First-principles data

Calculations on an In atom (with a share of the trapped electrons; neighbours O at 2.10, 2.15, 2.22 and 2.37 Å; nearest metal Zn at 2.77 Å; 1.71 Å from the defect) at an O vacancy (charge 0; the missing O was bonded to 2 In, 1 Ga and 1 Zn; nearest metals In at 1.7 Å, Zn at 1.9 Å, Ga at 2.1 Å, In at 2.7 Å and Zn at 3.7 Å) in amorphous In-Ga-Zn oxide (In:Ga:Zn = 2:1:3) with r2SCAN ΔSCF (remark: not checked against measurements; a learned potential made the glass) yield an In 3d BE shift vs. mean In BE of the defect-free film of -0.41 eV. With LAK ΔSCF on r2SCAN geometries, we obtain for an In atom (neighbours O at 2.10, 2.17, 2.20 and 2.23 Å; H at 1.75 Å; nearest metal In at 3.02 Å; 1.75 Å from the defect) at an O vacancy holding one H (charge -1; as H on metal; the missing O was bonded to 4 In; nearest metals In at 1.9 Å, In at 2.0 Å, In at 2.3 Å, In at 2.9 Å and Zn at 3.7 Å) in amorphous In-Zn oxide (In:Zn = 5:1) (remark: not checked against measurements; a learned potential made the glass; it may ionize in a larger cell; metals trap two of the electrons, and in HSE06 such forms are almost never as stable as charge +1; without the cell's charged background, about 0.2 eV higher per unit of positive charge) an In 3d BE shift vs. mean In BE of the defect-free film of -0.35 eV. With HSE06 ΔSCF on r2SCAN geometries, we obtain for an In atom (with a share of the trapped electrons; neighbours O at 2.10, 2.20, 2.27, 2.40 and 2.53 Å; nearest metal In at 3.00 Å; 1.9 Å from the defect) at an O vacancy (charge 0; the missing O was bonded to 3 In and 1 Ga; nearest metals In at 1.9 Å, In at 2.1 Å, In at 2.4 Å, Ga at 2.4 Å and Ga at 3.7 Å) in amorphous InGaZnO_x (In/Ga/Zn molar ratio 3/2/1) (remark: not checked against measurements; a learned potential made the glass; it may ionize in a larger cell) an In 3d BE shift vs. mean In BE of the defect-free film of -0.87 eV. Calculations on an In atom (neighbours O at 2.05, 2.05, 2.12, 2.16 and 2.31 Å; nearest metal Zn at 2.89 Å; 2.26 Å from the defect) at an O vacancy (charge +2; the missing O was bonded to 3 In and 1 Zn; nearest metals In at 2.3 Å, Zn at 2.4 Å, In at 2.7 Å, In at 2.8 Å and In at 3.0 Å) in non-crystalline In-Zn oxide of metal composition In:Zn = 2:1 with HSE06 ΔSCF on r2SCAN geometries (remark: not checked against measurements; a learned potential made the glass; includes a lasting rearrangement of the glass; without the cell's charged background, about 0.2 eV higher per unit of positive charge) yield an In 3d BE shift vs. mean In BE of the defect-free film of 0.39 eV. With LAK ΔSCF on r2SCAN geometries, we obtain for a metal with a share of the trapped electrons at an O vacancy holding one H (charge -1; with two electrons trapped on metals) in glassy InGaZnO$_4$ (remark: not checked against measurements; a learned potential made the glass; without the cell's charged background, about 0.2 eV higher per unit of positive charge; most sites may ionize in a larger cell; some sites aren't minima in HSE06; some sites include a lasting rearrangement of the glass; most sites are probably less stable than at charge +1) an average In 3d binding energy shift of the 8 In atoms coordinated by 5 O, with respect to the In average in the defect-free film of -0.43 eV. With LAK ΔSCF on r2SCAN geometries, we obtain for an In atom (neighbours O at 2.08, 2.08, 2.11, 2.12 and 2.24 Å; nearest metal Ga at 2.91 Å; 2.49 Å from the defect) at an O vacancy (charge +2; the missing O was bonded to 2 In and 1 Ga; nearest metals Ga at 2.2 Å, In at 2.5 Å, Ga at 2.5 Å, In at 2.9 Å and In at 3.5 Å) in amorphous In-Ga oxide (In:Ga = 1:2) (remark: not checked against measurements; a learned potential made the glass; without the cell's charged background, about 0.2 eV higher per unit of positive charge) an In 3d BE shift vs. mean In BE of the defect-free film of -0.20 eV. With LAK ΔSCF on r2SCAN geometries, we obtain for an In atom (neighbours O at 2.00, 2.03, 2.04 and 2.16 Å; nearest metal Ga at 3.07 Å; 2.23 Å from the defect) at an O vacancy (charge +2; the missing O was bonded to 4 In; nearest metals In at 2.2 Å, In at 2.5 Å, In at 2.6 Å, In at 2.7 Å and In at 3.1 Å) in amorphous InGaZnO_x (In/Ga/Zn molar ratio 3/1/1) (remark: not checked against measurements; a learned potential made the glass; without the cell's charged background, about 0.2 eV higher per unit of positive charge) an In 3d BE shift vs. mean In BE of the defect-free film of 0.64 eV. With PBEsol ΔSCF on HSE06 geometries, we obtain for an In atom (bonded to 1 N at 2.07 Å and 4 O at 2.12 to 2.21 Å; bonded to the added N; 1.2 Å into the amorphous InGaZnO4 from the interface) at an O vacancy with 2 N in place of 2 O beside it (charge 0; 2.6 Å into the amorphous InGaZnO4 from the interface) in a stack of a-SiO$_2$ on a-InGaZnO$_4$ (model 2) (remark: atoms' shifts narrowly missed their lab check; one small model of the interface; includes a wider rearrangement of the stack; atoms move off their sites) an In 3d core-level shift relative to the same atom in the defect-free structure of -0.30 eV, an In 3d chemical shift due to initial-state effects, relative to the same atom in the defect-free system of -0.16 eV and a contribution of final-state screening to the indium 3d XPS shift compared with the same atom without the defect of -0.14 eV. Calculations on an In atom (neighbours O at 2.12, 2.14, 2.15, 2.30 and 2.34 Å; nearest metal Zn at 3.18 Å) in non-crystalline In-Zn oxide of metal composition In:Zn = 1:2 (pristine, quenched model 7) with HSE06 ΔSCF on r2SCAN geometries (remark: not checked against measurements; a learned potential made the glass) yield an In 3d BE shift vs. mean In BE of the defect-free film of 0.55 eV. Calculations on an In atom (with a share of the trapped electrons; neighbours O at 2.16, 2.22, 2.26 and 2.28 Å; nearest metal In at 2.87 Å; 1.91 Å from the defect) at an O vacancy with one H 2.3 Å away (charge -1; as H on metal; the missing O was bonded to 3 In; the metals nearest to the vacant site are In at 1.5 Å, In at 1.9 Å, In at 2.3 Å, In at 3.1 Å and In at 3.5 Å) in amorphous InGaZnO_x (In/Ga/Zn molar ratio 10/1/1) with HSE06 ΔSCF on r2SCAN geometries (remark: not checked against measurements; a learned potential made the glass; it may ionize in a larger cell; metals trap two of the electrons, and in HSE06 such forms are almost never as stable as charge +1; without the cell's charged background, about 0.2 eV higher per unit of positive charge) yield an In 3d BE shift vs. mean In BE of the defect-free film of -0.16 eV.